DFT results

- MgGeN2 [P3m1], +1.5% biaxial strain in the (0001) plane: PBEsol elastic stiffness coefficient c44 58.02 GPa, strain energy per atom 4.846 meV atom⁻¹, half-trace of the in-plane stress tensor (compression negative) 4.430 GPa, Poisson's ratio νH in the Hill approximation 0.266, longitudinal sound speed in the polycrystalline material 7.155 km/s, speed of sound (shear waves, polycrystal) 4.042 km/s
- AlAs2In2P [I-4m2], keeping the In2GaPAs2 lattice: PBE theoretical Eg^dir 0.336 eV